* amorphous InGaZnO4 of low density (5.24 g/cm³), Ga atom (neighbours O at 1.82, 1.84, 1.87 and 1.89 Å; nearest metal Zn at 3.11 Å), defect-free, quenched sample 7: LAK ΔSCF on r²SCAN geometries (remark: not checked against measurements; a learned potential made the glass) EB(Ga 2p) − ⟨EB(Ga 2p, defect-free film)⟩ 0.07 eV
* rock salt Al0.67Sc0.33N with B on 8.33% of the cation sites, stress-free, one quasi-random Al28Sc16B4N48 cell: HSE06 on r²SCAN+rVV10 geometries (remark: this method missed its lab check) theoretical band gap Eg (counting any defect levels) 2.80 eV
* gas-phase reaction WHF5 → WF5 + H: r²SCAN-D4//PBE0-D3(BJ) (remark: not checked against measurements) bond dissociation enthalpy at 298 K 226.0 kJ/mol
* isolated system of one neutral niobium atom and one neutral palladium atom, most stable electronic state found, E = 0 for the dissociated atoms: scalar-relativistic LDA (remark: not checked against measurements) energy relative to the separated atoms at R = 0.7 Å 914.7 eV, energy relative to the separated atoms at R = 0.8 Å 535.8 eV, energy relative to the separated atoms at R = 0.9 Å 314.5 eV, energy relative to the separated atoms at R = 1 Å 188.1 eV, energy relative to the separated atoms at R = 1.1 Å 114.1 eV, energy relative to the separated atoms at R = 1.2 Å 69.16 eV
* Si(100)-(2×1), with one NH2 and one H on each dimer, and every NH2 on the same side of the row, O atom (in Cl2MoO; bonded to Mo) of reacted MoO2Cl2 (split into Cl2MoO (on N) and O (on Si)), coverage 0.85 per nm²: r²SCAN+rVV10 (remark: other products may be lower) d(O–Mo) 1.65 Å, vertical distance above the highest heavy atom of the adsorbate-free surface 2.0 Å
* the gas-phase ion-pair formation e⁻ + TiH2F2 → TiH2F⁺ (rearranged) + F⁻ + e⁻: ωB97M-V//ωB97X-D3(BJ) (remark: not checked against measurements; unsure, as CCSD(T) disagrees) thermochemical threshold Eth(0 K) 10.14 eV
* adlayer of TiCp on Al-terminated Al3Ti(110), slab area 1.87 × 10⁻¹⁴ cm² per cell: RPBE//rev-vdW-DF2 (remark: not checked against measurements; at best metastable in rev-vdW-DF2; a forced packing, past saturation) average formation energy per adsorbed species at 4.8 per square nanometre, referred to solid titanium and the gases CH₄ and H₂ 6.71 eV
* an extra K atom in hydrogenated amorphous silicon, with 10% H, charge +1, Fermi level at mid-gap, mean over cells' lowest sites: HSE06 on r²SCAN geometries (remark: not checked against measurements; a learned potential made the glass; the glass settled further in some cells) incorporation energy relative to an isolated K atom -2.05 eV
* Al(111) surface carrying 14.5 adsorbed hydrogen atoms per nm², with no termination before adsorption, removal of one surface atom as AlH(g), periodic surface cell, 0.83 nm² in area: RPBE//r²SCAN+rVV10 (remark: not checked against measurements; a rebuilt layer, which a real surface needn't reach; an upper bound) E_removal (easiest site found, any ligands from the surface) 2.86 eV
* V_C near the interface of SiO₂ on the polar faces of 4H-SiC, Si-coordinated site (CN = 4) in 4H-SiC, d = 1.3 Å from interface 1, (0001) Si face in contact with SiO₂: HSE06 (remark: one site in one model; a metastable level; includes a wider rearrangement of the stack; this method missed its lab check) (0/-1) charge transition level above the VBM of 4H-SiC 2.88 eV, 0/-1 ionization level below the CBM of 4H-SiC 0.26 eV, thermodynamic charge-state transition energy (0/-1) measured from the valence band top of amorphous SiO₂ 5.04 eV, (0/-1) charge transition level below the CBM of amorphous SiO₂ 2.43 eV
* aqueous conversion of [MoO2(OH)2(H2O)] (distorted trigonal bipyramidal, singlet) to [MoO2(OH)2] (tetrahedral, singlet), mass-balanced with liquid-phase water: r²SCAN-D4/SMD//B3LYP-D4 with no outer waters (remark: not checked against measurements) standard free energy change ΔG° at 25 °C -2.3 kJ/mol
* bare RuAl(110) surface, surface Ru atom (bonded to 6 Al and 4 Ru, and to 2 C and Ru of the adsorbate; 0.2 Å above the adsorbate-free surface's top heavy atom) beside reacted Ru(EtCp)2 (split into C14H17Ru (on Al and Ru) and H (on Ru)), adsorption density 1.00 nm⁻²: PBEsol ΔSCF on r²SCAN+rVV10 geometries (remark: its lab check passed, but had no case like this; other products may be lower) XPS chemical shift of Ru 3d5/2 from the substrate component 0.46 eV
* short-circuited Pt(111)/wurtzite Al₀.₆₇Sc₀.₃₃N(0001)/Pt(111) capacitor, 8 cation planes thick, ordered alloy with zigzag chains of the rarer cation, fcc Pt strained to fit the film, single domain, with 1 N added for each outermost cation at its top interface: TASK on r²SCAN+rVV10 geometries (remark: not checked against measurements; an interface reacted) ΔΦBn (mean of top and bottom interfaces, up minus down polarization) -0.49 eV
* CrB-type VB, r2SCAN-optimized geometry with lattice parameters c < a < b: r²SCAN + Boltzmann transport with a constant mean free path (remark: this method missed its lab check) ordinary low-field Hall coefficient RH for B ∥ a at 295 K (negative for electrons) -5.91 ×10⁻¹⁰ m³/C, ordinary RH at 295 K (H ∥ b, low-field limit, negative if electron-like) -3.15 ×10⁻¹⁰ m³/C, normal Hall coefficient at 295 K in a weak magnetic field parallel to c (negative for n-type conduction) -8.93 ×10⁻¹⁰ m³/C, direction-averaged initial slope dρ_H/dB of the ordinary Hall resistivity at 295 K (negative if electron-like) -6.00 ×10⁻¹⁰ m³/C
* Al(C₆H₅O₇)(OH)(H₂O)₂⁻ (aq), octahedral, singlet, ligand bound by 1 alcohol OH and 2 carboxyl O, protonated at coordinated alcohol O; ligand, in any protonation state: citrate: B3LYP-D4/C-PCM with 12 explicit outer waters dav(Al–O_carboxyl) 1.923 Å, mean bond length from Al to the ligand's alcohol OH 2.000 Å, mean Al–O(hydroxido) bond length 1.802 Å, average Al–OH₂ bond length 1.910 Å, number of H-bonds donated by the solute to the outer waters 4, number of hydrogen bonds accepted from outer-sphere water molecules 8
* breaking of the Ga-Sb bond in a cluster model of GaSb, Ga(OH)₂(H₂O)-SbH₂, on reaction with HBr in the aqueous phase, extra explicit H2O: 3, etchant: 1 mol/L, preassociated, pathway: direct, no adduct: LC-ωPBE-D3(BJ)/SMD//B3LYP-D4 (remark: this method missed its lab check; the change with temperature is unreliable; a lower path may exist; the metal has fewer neighbors than in many solids, so may react far more easily than its film; the metal may hold too few waters; ωB97M-V's barriers on metals are below measured ones) log10 k (Eyring, per bond, k in s⁻¹, 80 °C, 1 M preassociated etchant) 1.6
* a-HfO₂ with a surface OH coverage of 6.7 per nm², reaction C3H9OSi* + H2O → C3H10OSi + OH* at a full inhibitor layer of chlorotrimethylsilane (bound by SiMe3Cl + H* → SiC3H9* + HCl; 2.5 per nm²), in-plane cell area 1.19 nm², pressure of the gas 10 Pa: transition-state theory on r²SCAN+rVV10 (remark: this method missed its lab check on layers' densities and losses; one patch of a glass that a learned potential made) lg(r_net / s⁻¹) per site, competing pathways excluded, T = 150 °C -0.2, lg(r_net / s⁻¹) per site, competing pathways excluded, T = 250 °C 0.0, lg(r_net / s⁻¹) per site, competing pathways excluded, T = 350 °C 0.1, lg(r_net / s⁻¹) per site, competing pathways excluded, T = 450 °C 0.1
* hydrogenated amorphous silicon carbonitride (SiCN:H) with 39% H (modelled as Si36N22C28H54), reaction Si-N + H2 → Si-H + H-N of one molecule with one Si-N bond, at one 1.77 Å bond picked for a low product, with the attacked Si bonded to 1 H, 1 N and 2 C, and the leaving N to 1 H and 2 Si at angles of 114° and 121° to the bond, at the transition state: r²SCAN+rVV10 (remark: the glass is a bond-switching model) wavenumber of the imaginary mode with the remaining glass immobilised 905 cm⁻¹, distance between the attacked Si and the leaving N 1.94 Å, distance of the molecule's attacking hydrogen atom from the attacked silicon atom 1.90 Å, H–H separation between the attacking and transferring atoms of the molecule 1.22 Å, distance between the leaving-group nitrogen and the transferring hydrogen 1.16 Å
* TiN(100) from a bare start, with 2.8 N per nm² substituted, each by 3 Cl, periodic surface cell, 0.71 nm² in area: r²SCAN+rVV10 (remark: a rebuilt layer, which a real surface needn't reach) Bader charge state (average net charge) of newly added Cl attached to 2 Ti -0.67 e, average Cl–Ti bond length of added Cl bonded to 2 Ti 2.450 Å
* bare C54-TiSi2(001), tricarbonyl(trimethylenemethane)ruthenium adsorbed on a full inhibitor layer of bis(dimethylamino)dimethylsilane (bound by SiMe2(NMe2)2 → SiC4H12N* + C2H6N*; 1.3 per nm²), 1.57 nm² cell, gas at 10 Pa: transition-state theory on optB88-vdW//r²SCAN+rVV10 (remark: not checked against measurements; the slab has a lower form; with estimated vibrations) log10 θeq of the intact molecule at 250 °C, neglecting reactions -4.7
* a-SiO₂ surface with OH coverage of 4.1 nm⁻², etch step (*O)SiF3 + CH3F(g) → *OCH3 + SiF4(g) (CH3F breaking the last Si-O back bond; once the site has reacted with 2 HF), initial d(Si-F) = 1.56, 1.57, 1.57 Å and d(Si-O) = 1.60 Å at the reacting Si, 1.60 Å bond broken, cell area 1.45 nm²: transition-state theory on rev-vdW-DF2//r²SCAN+rVV10 (remark: r2SCAN+rVV10 missed its lab check on barriers; one patch of a glass that a learned potential made; one site of one small amorphous model; the surface is metastable, as it has a lower form) log10 of the elementary-step rate per free surface site in s⁻¹ from the gas at p = 1 Torr and T = 25 °C -28.1, log10 of the elementary-step rate per free surface site in s⁻¹ from the gas at p = 1 Torr and T = 250 °C -15.4, log10 of the elementary-step rate per free surface site in s⁻¹ from the gas at p = 1 Torr and T = 600 °C -8.3, base-10 logarithm of the first-order rate constant in s⁻¹ for reaction of the adsorbed reactant at 25 °C -23.1, base-10 logarithm of the first-order rate constant in s⁻¹ for reaction of the adsorbed reactant at 250 °C -8.4, base-10 logarithm of the first-order rate constant in s⁻¹ for reaction of the adsorbed reactant at 600 °C -0.5
* rutile SnO2 (P42/mnm), Mo on Sn's site: HSE06 (remark: less sure for a partly filled d or f shell; the host's gap may be too narrow) E(+2/+1) - E_VBM 1.16 eV, E_CBM - E(+2/+1) 1.70 eV, E(+1/0) - E_VBM 2.69 eV, E_CBM - E(+1/0) 0.17 eV
* ZnO (space group P6_3mc) doped with 8.8×10²⁰ cm⁻³ of Al replacing 2.08% of the Zn atoms, non-SOC calculation, ordered array of neutral impurities, host at its undoped r2SCAN lattice constants: LAK on r²SCAN geometries (remark: the same calculation in HSE06 missed its lab check) theoretical band gap change of the undoped host at the same electron concentration in a jellium background -0.006 eV, blue shift of the absorption edge of the undoped host at the same electron concentration in jellium 1.136 eV, optical mass m_opt with the donors replaced by host atoms and jellium at the same free-electron count 0.438 m_0, unscreened plasma frequency of the undoped host with the same number of electrons in a jellium background 1.67 eV
* amorphous In-Zn oxide (In:Zn = 2:1), In atom (neighbours O at 2.03, 2.05, 2.09, 2.18 and 2.30 Å; nearest metal In at 3.13 Å; 3.71 Å from the defect) at an O vacancy (charge +1; the missing O was bonded to 1 In and 2 Zn; nearest metals Zn at 1.8 Å, In at 2.1 Å, Zn at 2.5 Å, In at 3.5 Å and In at 3.5 Å): LAK on r²SCAN geometries (remark: not checked against measurements; a learned potential made the glass; the isotropic part lacks core polarization; this form is never the stable one in HSE06) Fermi contact term for ¹¹⁵In -34.2 MHz, principal ¹¹⁵In hyperfine coupling constant of least magnitude -33.1 MHz, ¹¹⁵In hyperfine coupling tensor principal component (intermediate in magnitude) -33.5 MHz, ¹¹⁵In HFCC (largest-magnitude principal component) -35.9 MHz
* non-crystalline In-Zn oxide of metal composition In:Zn = 1:5, Zn atom (bonded to 4 O at 1.92 to 2.13 Å) (the lower in coupling of 2 such), quenched sample no. 2, free of defects: r2SCAN (remark: such values missed their lab check; a learned potential made the glass) ⁶⁷Zn quadrupolar coupling constant C_Q -18.8 MHz, EFG asymmetry parameter η 0.84
* C15 Au₂Pb, r2SCAN-optimized geometry: PBEsol G/A (ballistic) across (001) 0.173 ×10¹⁵ S/m², G/A (ballistic) across (110) 0.183 ×10¹⁵ S/m², G/A (ballistic) across (111) 0.186 ×10¹⁵ S/m²
* gas-phase reaction Al(NMe2)2(OH) → Al(NMe2)2 + OH: a collision-limit estimate on CCSD(T)//PBE0-D3(BJ) (remark: not checked against measurements) log₁₀ of the upper-bound high-pressure-limit rate coefficient in s⁻¹ at 200 °C -41.7, log₁₀ of the upper-bound high-pressure-limit rate coefficient in s⁻¹ at 300 °C -31.3, log₁₀ of the upper-bound high-pressure-limit rate coefficient in s⁻¹ at 400 °C -24.1
* clean Al-adatom-reconstructed AlN(0001)-2×2, reaction NH3(g) → NH2* + H* (dissociative adsorption; NH2 goes to the Al rest atom and H to the Al adatom) at an adatom and the nearest rest atom (bare Al and bare Al), simulation box cross-sectional area: 1.00 nm2: HSE06-D3(BJ)//r²SCAN+rVV10 (remark: not checked against measurements) reactant adsorption energy (negative if bound) -2.20 eV, E(product) − E(separated reactants) -2.10 eV
* gaseous Cu(acac)(PH3), name: (acetylacetonato)(phosphine)copper: ωB97M-V//ωB97X-D3(BJ) cation energy change on optimisation from the neutral molecule's geometry -0.55 eV
* Zr₅GeSb₃ (No. 193), r2SCAN-optimized geometry: PBEsol + Boltzmann transport with a constant mean free path (remark: the same calculation in r2SCAN missed its lab check) ordinary low-field Hall coefficient RH for B ∥ a at 295 K (negative for electrons) -18.8 ×10⁻¹⁰ m³/C, normal Hall coefficient at 295 K in a weak magnetic field parallel to c (negative for n-type conduction) -3.64 ×10⁻¹⁰ m³/C, direction-averaged initial slope dρ_H/dB of the ordinary Hall resistivity at 295 K (negative if electron-like) -13.7 ×10⁻¹⁰ m³/C
* C_O defect in a free-standing SnO monolayer: r²SCAN+rVV10+SOC (remark: such values missed their lab check) E(0/-1) - E_VBM 1.50 eV, E_CBM - E(0/-1) 1.91 eV, position of the 0/-1 defect transition level relative to E_vac -4.36 eV, E(-1/-2) - E_VBM 2.79 eV, E_CBM - E(-1/-2) 0.62 eV, position of the -1/-2 defect transition level relative to E_vac -3.07 eV
* reaction Rh(acac)(cod)* → Rh(cod)* + acac* on Rh(111) precovered with 10.2 H per nm², 1.57 nm² cell, acac: acetylacetonate, cod: 1,5-cyclooctadiene: harmonic transition-state theory on optB88-vdW//rev-vdW-DF2 (remark: the same calculation in rev-vdW-DF2 missed its lab check on clean surfaces' barriers; DFT didn't follow the whole path; may be too fast, as any rise to the separated fragments isn't counted) log10 of the rate constant of the forward reaction in s⁻¹ at 200 °C 9.4, log10 of the rate constant of the forward reaction in s⁻¹ at 300 °C 10.1, log10 of the rate constant of the forward reaction in s⁻¹ at 400 °C 10.6